Calculated properties

formula, space group, case, functional, Seebeck coefficient with 10¹⁹ holes per cm³ at 300 K by AMSET [μV/K], peak power factor with holes at 300 K by AMSET [μW/(cm K²)], peak power factor with holes at 300 K by AMSET along the best axis [μW/(cm K²)], ratio of the best axis's peak power factor with holes at 300 K by AMSET to the worst axis's at that doping, peak figure of merit with holes at 300 K for an assumed lattice
trigonal CsCu3O2, No. 164, "temperature: 300, bands: hse06, carriers: holes, doping: 19", "AMSET without the carriers' screening of phonons (r2SCAN's bands fitted to HSE06's, with spin-orbit coupling)", 371, 3.3, 5.1, 1000, 0.08
ZnGeN2, I-42d, "temperature: 300, bands: hse06, carriers: holes, doping: 19", "AMSET (r2SCAN's bands fitted to HSE06's, with spin-orbit coupling)", 291, 22.3, 22.7, 1.0, 0.34
tetragonal Ag2CdSnTe4, No. 82, "temperature: 300, bands: hse06, carriers: holes, doping: 19", "AMSET without the carriers' screening of phonons (r2SCAN's bands fitted to HSE06's, with spin-orbit coupling)", 259, 11.5, 11.7, 1.1, 0.28
cubic Lu3Au3Bi4, No. 220, "temperature: 300, bands: hse06, carriers: holes, doping: 19", "AMSET without the carriers' screening of phonons (r2SCAN's bands fitted to HSE06's, with spin-orbit coupling)", 407, 106.8, 106.8, 1.0, 1.17
orthorhombic Te2Se, No. 18, "temperature: 300, bands: hse06, carriers: holes, doping: 19", "AMSET without the carriers' screening of phonons (r2SCAN's bands fitted to HSE06's, with spin-orbit coupling)", 393, 9.5, 17.9, 4.2, 0.22
rhombohedral LiBiTe2, No. 166, "temperature: 300, bands: hse06, carriers: holes, doping: 19", "AMSET without the carriers' screening of phonons (r2SCAN's bands fitted to HSE06's, with spin-orbit coupling)", 275, 19.6, 20.4, 1.2, 0.27
rock-salt BaSe, Fm-3m, "temperature: 300, bands: hse06, carriers: holes, doping: 19", "AMSET (r2SCAN's bands fitted to HSE06's, with spin-orbit coupling)", 311, 11.1, 11.1, 1.0, 0.26